Computed values

Formula & Case & Method & Remark & Initial-state Zn 1s binding-energy shift (relative to its element's mean in the defect-free film) [eV] & Initial-state Zn 1s binding-energy shift (relative to the same atom without the defect) [eV] \\
\hline
amorphous InGaZnO4 (cooled at 270 K/ps) & Zn atom (bonded to 4 O; 3.47 Å from the defect) at an O vacancy holding one H (charge -1; as H on metal; the missing O was bonded to 2 In and 1 Zn; nearest metals In at 1.9 Å, In at 2.0 Å, In at 2.6 Å, Ga at 3.2 Å and Ga at 3.3 Å) & r2SCAN meta-GGA & not checked against measurements; a learned potential made the glass; metals trap two of the electrons, and in HSE06 such forms are almost never as stable as charge +1; includes a lasting rearrangement of the glass; without the cell's charged background, about 0.2 eV higher per unit of positive charge; with the core hole its sign may differ & -0.09 & 0.10 \\